Computed values

the gas-phase dissociative electron attachment e⁻ + HiPr-amd → CH3CHNHC(CH3)NCH(CH3)2 + CH3⁻ (parent molecule: N,N'-diisopropylacetamidine) was studied in r²SCAN-D4//ωB97X-D3(BJ) (remark: not checked against measurements), where its thermochemical onset at 0 K equals 3.20 eV.
Within ωB97M-V//ωB97X-D3(BJ), the gas-phase ion-pair formation e⁻ + SnMe3Ph → SnMe3⁺ + Ph⁻ + e⁻ (remark: not checked against measurements) is found to have a thermochemical onset at 0 K of 8.61 eV.